First-principles data

formula, symmetry, system, theory, remark, result
NpIr2Si2, "P4/nmm, tetragonal", -, MS1, not the ground state, DOS within ~0.4 eV of EF 0.894 states/eV per atom; spin polarization near the Fermi level 45.07 %; largest local spin magnetic moment μ_spin 3.376 Bohr magnetons
Na5AuBr3Cl, "Cm, monoclinic", -, PET-MAD-S 1.6 (machine-learned potential), -, heat of formation -1.6 eV atom⁻¹
PdAl4Si, R-3m, "(11-20) surface, 4.2 Å film", r2SCAN, -, vacuum work function 4.5 eV
Ta2PdS6, C2/m, "Te substituting for S (site 2 of 3), 1 in 18", rVV10, -, substitution energy E_sub 1.2 eV
SrRuO3, I4/mcm, -, r2SCAN, -, a-axis length 5.515 Å; lattice constant c 7.976 Å
Gd3Ag3Si2Ge, "P-62m, hexagonal", -, SevenNet-0 (machine-learned potential), -, Debye temperature (elastic) 236.1 K
Hf3Zr2CN4, "I4mm, tetragonal", "P_C center, 1/5 substitution", r2SCAN, -, DOS within ~0.4 eV of EF 0.270 states/eV per atom
In2Al2NP3, "Cm, monoclinic", -, PBEsol, -, calculated bandgap 0.0 eV
Sr2In3Bi2, "C2/m, monoclinic", -, optB88-vdW, -, DOS within ~0.2 eV of EF 0.476 states/eV per atom
Ba2IrPt3Ge4, "P-4m2, tetragonal", "Cs_Ba center, 1/8 substitution", BEEF-vdW, "doubtful: the cells may differ in a second way, such as a distortion that only some of them made, so their differences needn't come from the stated change", DOS within ~0.4 eV of EF 0.551 states/eV per atom
Nb2VRh, P42/mmc, "Mo substituting for V, 1 in 8", r2SCAN+SOC, -, DOS within ~0.4 eV of EF 0.955 states/eV per atom
(101) γ-SrRh2As2 surface, -, 7.6 Å thick film, PBEsol, -, DOS within ~0.2 eV of EF 0.339 states/eV per atom
Ni2As, Fm-3m, "(111) surface, 6.2 Å film", PBEsol, -, vacuum work function 4.5 eV
Cr2GaC MAX phase, -, "Be_Cr center, 1/16 substitution", r2SCAN+rVV10, doubtful, DOS within ~0.4 eV of EF 0.558 states/eV per atom; spin polarization near the Fermi level 45.04 %; net magnetic moment of the simulation cell (spin only) 21.74 Bohr magnetons; largest local spin magnetic moment μ_spin 2.194 Bohr magnetons
YMg7C8N16, "C2/m, monoclinic", intermediate defect pair, OFR2, doubtful: it includes the strain energy of another functional's geometry, pairwise interaction energy ΔE_int (positive = repulsive) -1.898 eV
PbTi2O5, "Pmmn, orthorhombic", "neutral V_Pb center, 32 atoms per supercell, pure elements as reference", HSE06, -, ΔEf 4.4 eV
InGaS2, "Cm, monoclinic", -, r2SCAN+D3(BJ), doubtful: it relaxed to a cell whose proportions differ from the given one's by over 8%, atomic volume 22 Å³ per atom
WC-type ZrTe, -, "Ca_Zr center, x_Ca = 25%", r2SCAN+SOC, -, DOS within ~0.4 eV of EF 0.674 states/eV per atom
YV2Al4, I4/mmm, -, SOGGA, doubtful: it includes the strain energy of another functional's geometry, heat of formation -0.3 eV atom⁻¹
NaPSe3, "P-1, triclinic", -, HSEsol, -, calculated minimum direct band gap 2.076 eV
BaZn2Sb2, P-3m1, -, r2SCAN+SOC, -, atomic volume 29 Å³ per atom
(100) LaFeGe3 surface, "I4mm, tetragonal", 8.6 Å thick film, AM05, doubtful: it includes the strain energy of another functional's geometry, surface formation energy 1.2 J/m^2
UB12, Fm-3m, "(001) surface, 3.7 Å film", r2SCAN, -, average distance from each atom to its closest neighbor 1.706 Å; separation of the film's two opposite outermost atomic planes 2.049 Å; smallest interatomic separation 1.534 Å
CsCl-type YAl, -, -, LDA, -, DOS within ~0.4 eV of EF 0.467 states/eV per atom